Within DD-RSH-CAM, substitutional S on the Si site in beta-moly disilicide (remark: this charge state isn't settled) is found to have a shortest S–Mo bond length, q = +2 of 2.50 angstrom, an off-center displacement of S (charge state +2) of 0.02 angstrom, a shortest S–Mo bond length, q = 0 of 2.42 angstrom, an off-center displacement of S (charge state 0) of 0.24 angstrom, a shortest S–Mo bond length, q = -2 of 2.39 angstrom and an off-center displacement of S (charge state -2) of 0.35 angstrom.